Computed values

bare TiN(100) against amorphous SiO2 terminated by 4.1 OH per nm², initial uptake of RuO4 after the inhibitor butylamine (100 Pa; a layer with a one-molecule gap in each cell wherever it stays), precursor pressure of 10 Pa | transition-state theory on optB88-vdW//r2SCAN+rVV10 (no better than guessing on published processes) (remark: r2SCAN+rVV10 missed its lab check on sticking probabilities; first steps on ideal surfaces, not a film's selectivity; one patch of a glass that a learned potential made; the limits are for a further step that takes 1 s or no time; the slab has a lower form; this approach missed its lab check on selectivity; uptake on TiN(100) is rough) | lower limit of log10 of the uptake rate on TiN(100) over that on SiO2 (150 °C) 10.1 | lower limit of log10 of the uptake rate on TiN(100) over that on SiO2 (250 °C) 9.0 | lower limit of log10 of the uptake rate on TiN(100) over that on SiO2 (350 °C) 8.2 | upper limit of log10 of the uptake rate on TiN(100) over that on SiO2 (150 °C) 22.2 | upper limit of log10 of the uptake rate on TiN(100) over that on SiO2 (250 °C) 21.1 | upper limit of log10 of the uptake rate on TiN(100) over that on SiO2 (350 °C) 20.3